First-principles data

compound & space group & system & theory & remark & result \\
\hline
Li₂PtGa & F4̄3m & - & PBEsol & not checked against measurements & EPC constant λ 0.407; transport electron-phonon coupling constant λtr 0.415; ωln (log-averaged phonon frequency) 13.0 meV \\
SiOCH, modeled as methylated amorphous SiO₂ with 2.8 Si-CH₃ and 1.4 OH per nm² & - & reaction O-H* + Ru(EtCp)(dmpd) → O-Ru(dmpd)* + EtCpH (Ru(EtCp)(dmpd) = (2,4-dimethylpentadienyl)(ethylcyclopentadienyl)ruthenium), 1.45 nm² periodic slab, gas held at 10 Pa & transition-state theory on HSE06-D3(BJ)//r2SCAN+rVV10 & r2SCAN+rVV10 missed its lab check on sticking probabilities; one patch of a glass that a learned potential made; the product can fall back, so it assumes a further step that takes 1 s; the slab may have a lower form; with estimated vibrations & lg(r_net / s⁻¹) per site, competing pathways excluded, T = 150 °C -19.4; lg(r_net / s⁻¹) per site, competing pathways excluded, T = 250 °C -17.4; lg(r_net / s⁻¹) per site, competing pathways excluded, T = 350 °C -14.6; lg(r_net / s⁻¹) per site, competing pathways excluded, T = 450 °C -12.6 \\
rock-salt magnesium oxide & - & Hᵢ–Vac_Mg, charge +1, spin 1, about Cs symmetry, nucleus: O with 6 Mg at 2.05 to 2.14 Å, 5.9 Å from the atom with the most spin & HSE06 & HSE06, which gave the structure, may spread the hole too far & ¹⁷O Fermi contact term -0.82 MHz; ¹⁷O anisotropic HFCC A_aniso (A∥ = A_iso + 2A_aniso) -2.64 MHz; ¹⁷O quadrupolar coupling constant CQ -0.66 MHz; EFG asymmetry parameter η 0.50; atomic spin population (Voronoi partitioning) 0.029 electrons; atomic p spin population ρp (PAW sphere) 0.026 electrons \\
protolytic equilibrium [WO(C₆H₄O₂)(OH)₂(H₂O)] ⇌ [WO₂(C₆H₄O₂)(OH)(H₂O)]⁻ + H⁺ in aqueous medium & - & ligand, in any protonation state: catecholate & ωB97M-V/SMD//B3LYP-D4 with 12 explicit outer waters & this method missed its lab check; the method's mean absolute error on like measurements is 1.6 log units & pKa (25 °C) 1.1; ΔG° of reaction at 25 °C 6.5 kJ/mol \\